First-principles data

When Mg₄MnO₅ (P3m1, trigonal) is calculated with r2SCAN, the magnetic moment per atom is 0.5 μB/atom.